crystal; space group; functional; remark; net magnetization [μB/atom]
PaAs; Fm-3m, #225; DFT-r2SCAN; -; 0.0
Se11S; P2; r2SCAN+rVV10; -; 0.0
Ag2Cr3Hf4Si3O24; C2, #5; DFT-r2SCAN; -; 0.0
Nb7N8; Fm-3m, #225; DFT-r2SCAN; -; 0.0
Ta4C3Se2; P-3m1, #164; r2SCAN+D4; -; 0.0
Si2Te3; P-3, #147; DFT-HSE06; -; 0.0
Cs4MgZn5Te8; C2, #5; DFT-r2SCAN; -; 0.0
Mg4Te3Br2; I-4m2; r2SCAN+rVV10; -; 0.0
DyZrSb; I4/mmm, #139; DFT-r2SCAN; "4f moments left out; the magnetic order is undecided"; 0.1
orthorhombic LuGaO3; -; DFT-r2SCAN; -; 0.0
Ag3AsSe4; Pmn21, #31; r2SCAN+rVV10; -; 0.0
SrLaAl3O7; Cmm2, #35; DFT-r2SCAN; -; 0.0
WC-type MoN; -; DFT-PBEsol; -; 0.0
Pb4HfMo3O15; P21, #4; r2SCAN+U; -; 0.0
RaPbF6; R-3, #148; DFT-r2SCAN; -; 0.0
Pd17Ga5Th10O18; I4/mmm, #139; DFT-r2SCAN; -; 0.0
Sc2MoO6; P2/c, #13; r2SCAN+U; -; 0.0
IrPt3Cu2Au2As; Amm2, #38; r2SCAN+rVV10; -; 0.0
YNbO4; I41/amd; DFT-HSE06; -; 0.0
ZnSnO2; Pbca, #61; DFT-HSE06; -; 0.0
Ti3InC2 MAX phase; -; DFT-r2SCAN; -; 0.0
PtSb2Te5; P-3m1; r2SCAN+rVV10; -; 0.0
Hf3NbNi2; Fd-3m, #227; DFT-r2SCAN; -; 0.0
Hf4ZrN6; Cmcm, #63; DFT-r2SCAN; -; 0.0
Y2Ti2O7; P21; DFT-r2SCAN; -; 0.0
Ge2AsS2; C2/m, #12; vdW-DF-cx; -; 0.0
Zr9S; Fddd, #70; DFT-r2SCAN; -; 0.0
Ga2Ge2O7; C2/m; DFT-HSE06; -; 0.0
SmPd5Cu4; Cmmm, #65; DFT-r2SCAN; 4f moments left out; 0.0
Rb2PtC2; P4122, #91; DFT-r2SCAN; -; 0.0
Nb5MoNiCuB6; Cm; DFT-r2SCAN; -; 0.0
Hf2ZrTa4Nb8; I4/m, #87; DFT-r2SCAN; -; 0.0